Computed values

Within PBEsol on HSE06 geometries, the complex formed by a Ga-for-Zr substitution and a Nb-for-Zr substitution in baddeleyite (ZrO<sub>2</sub>) (charge -1, spin 1/2, about C1 symmetry, nucleus: O with 1 Nb at 2.13 Å and 3 Zr at 2.16 to 2.28 Å, 2.13 Å from the atom with the most spin) is found to have an isotropic ¹⁷O HFCC of 1.22 MHz, a uniaxial hyperfine constant b of the oxygen-17 nucleus (A∥ = a + 2b) of -2.42 MHz, a nuclear quadrupole coupling constant of ¹⁷O of 1.08 MHz and an atomic spin population (Voronoi partitioning) of 0.025 electrons.